Computed values

Crystal, Space group, Case, Theory, Remark, Specific surface energy [J m-2]
Y2Ga, Pnma, (111) surface, r2SCAN+rVV10, perhaps lowered by a distortion, 1.3
β-HfMo2O8, C2/c, (11-1) facet, DFT-r2SCAN, -, 0.6